Computed values

Sc3PdGa5 (P-62m); DFT-LDA; volume 16.6 Å³/atom
Ag3H2F (I4/mmm, #139); RPA@r²SCAN; formation energy -0.09 eV/atom
Au7Cu (Fmmm, #69); HSE06 hybrid DFT; calculated band gap 0.00 eV
Sc3CoAu2 (P4/mmm, #123); HSE06 hybrid DFT; lowest optical phonon at the zone centre (negative if imaginary) 62.08 cm⁻¹
Ca2RuN2 (I4/mmm, #139); GGA-PBEsol; volume 15.5 Å³/atom
RbPBr6 (C2/m, #12), (001)-plane biaxial strain: +3%, cell clamped out of plane; TPSSh; calculated band gap 1.41 eV
PtAs (P-3m1, #164); r2SCAN meta-GGA; resistivity from phonons at 300 K (in the basal plane) 8.043 μΩ cm; resistivity from phonons at 300 K (along c) 13.93 μΩ cm; electron-phonon coupling constant λ 0.419; electrons' mean free path at 300 K 12.09 nm
Ti2MoGeSi5 (C2); GGA-PBEsol; phonon-limited resistivity at 300 K 17.1 μΩ cm
La3FeBi (R3m); HSE06 hybrid DFT; formation energy -0.22 eV/atom
Ir3Zn (P4/mmm); SevenNet-l3i5 (machine-learned potential); formation energy -0.03 eV/atom
CaZn2Sn (Fm-3m, #225); r²SCAN+rVV10; formation energy -0.21 eV/atom
LiInAs (P-3m1, #164), with the lattice vectors of LiInP; PBEsol+D3(BJ) (remark: doubtful: the gap is so narrow that the bands may be crossed or inverted); calculated smallest direct gap 0.619 eV
NaTaOCl4 (C2, #5); rVV10 (remark: without LO-TO splitting); highest zone-center phonon frequency 483 cm-1
Al2PbBr6 (R3, #146); DFT-LDA; formation energy -1.23 eV/atom
Al5P2As2Bi (R3m, #160), under biaxial strain of -0.5% in the (0001) plane; r2SCAN meta-GGA; lattice constant a 4.021 Å; lattice constant c 49.95 Å; density 3.957 g/cm³; mean distance to the nearest neighbour 2.434 Å; shortest distance from Al to its first shell of neighbours 2.365 Å; longest distance from Al to its first shell of neighbours 2.716 Å
AgZr6Al (P4/mmm); HSE06 hybrid DFT; bulk modulus 101 GPa
Al6P2AsSb3 (P3m1, #156), under biaxial strain of -1.5% in the (11-20) plane; HSE06 hybrid DFT; calculated smallest direct gap 0.739 eV; energy relative to the unstrained cell 5.067 meV/atom; mean in-plane stress, positive in tension -2.146 GPa
Y2H2TeSe3 (Pm, #6); rVV10; volume 25.8 Å³/atom
Ruddlesden-Popper Ba2SnO4, uniaxial [001] strain of +1%; r2SCAN meta-GGA; calculated band gap 3.39 eV
MgAl2Se2S2 (P2, #3); r2SCAN meta-GGA; mean electronic relative permittivity 4.569; long-wavelength refractive index (mean over directions) 2.138
D022 TaPd3, under biaxial strain of +1.5% in the (001) plane; HSE06 hybrid DFT (remark: without LO-TO splitting); highest zone-center phonon frequency 206 cm-1
MgHgSe2 (I-42d, #122); BEEF-vdW; volume 29.4 Å³/atom
MgAuF4 (P2_1/c, #14); SevenNet-l3i5 (machine-learned potential); bulk modulus 65 GPa
Ba4PbTe5 (I4/mmm); HSE06 hybrid DFT; volume 42.0 Å³/atom